Simulation summary

compound & space group & system & theory & remark & result & lab value \\
\hline
NaBaCdGaS$_4$ & #82 & - & r2SCAN, of the electrons alone, at long wavelengths & - & optical anisotropy Δn 0.092; RI 2.189 & - \\
NaMgSb & P4/nmm & temperature: 300 & r2SCAN+rVV10 & - & lattice thermal conductivity along the c axis at 300 K (BTE, r2SCAN) 1.86 W m⁻¹ K⁻¹ & - \\
CuO & #180 & - & r2SCAN+U & - & calculated Kane energy at the minimum direct band gap 0.05 eV; calculated absorption onset relative to the band gap 0.33 eV; optical anisotropy Δn (589 nm) 0.640; RI at 589 nm 3.43 & CuO (C2/c): refractive index 2.7 (at 632.8 nm); CuO (tenorite, C2/c): size of the birefringence 0.54 (single crystal) \\
Cs$_2$NiSe$_{16}$ & #133 & - & r2SCAN+rVV10 & - & shear modulus G 11 GPa; modulus of elasticity in tension 27 GPa & - \\
CClF$_3$ (0001) surface & #160 & - & r2SCAN+rVV10 & - & surface energy σ 0.1 J/m^2 & - \\
In$_3$SbO$_6$ & #148 & - & r²SCAN & - & net magnetization 0.0 μB/atom & - \\
B1 SrTe & - & carriers: holes & PBEsol, with HSE06's band energies & - & full-matrix-element hole mobility along the axis where it is largest 44 cm2/V·s; weighted hole mobility μ(m*$_{DOS}$/m$_e$)^(3/2) 30 cm2/V·s; momentum relaxation time τ$_m$ for holes 14 fs; absolute value of the Seebeck coefficient S at p = 10¹⁸ cm⁻³ (p-type, same model) 440 μV K⁻¹; ρ$_{acoustic}$/ρ$_{total}$ for holes, to the nearest 5% 0.00 %; valence-band DOS mass m*$_{DOS}$ based on HSE06 band energies 0.77 mₑ & - \\
MgAl$_4$Te$_7$ (010) surface & #1 & - & r²SCAN & - & surface energy σ 0.4 J/m^2 & - \\
LiSr2AlBi2H2 & P-4m2 & - & HSE & - & calculated E$_{gap}$ 1.1 eV & - \\
Ba4Ca2NdAgHf8O24 & Pm & - & r²SCAN & - & K$_0$ 164 GPa & - \\
KMgAsO$_4$ (0001) surface & #173 & - & r²SCAN & - & surface energy σ 0.6 J/m^2 & - \\
YBi$_3$O$_6$ & #206 & - & r²SCAN & - & V/N 17 Å^3/atom & - \\
ScZr$_2$C$_3$ & #164 & - & r²SCAN & - & E$_f$ -0.8 eV atom⁻¹ & - \\
stannite-type Cu$_2$HgSiTe$_4$ (001) surface & - & - & r2SCAN+rVV10 & may be polar & surface energy σ 0.9 J/m^2 & - \\
InGaTeSe & P63mc & - & HSEsol & - & E$_f$ -0.5 eV atom⁻¹ & - \\
Zn$_3$Mn$_5$O$_8$ & #81 & - & r2SCAN+U & - & maximum magnetic moment on an individual atom 4.02 Bohr magnetons; saturation magnetic polarisation J$_s$ 0.00 T; FM stabilisation energy against the most favourable competing order -118 meV per magnetic atom & - \\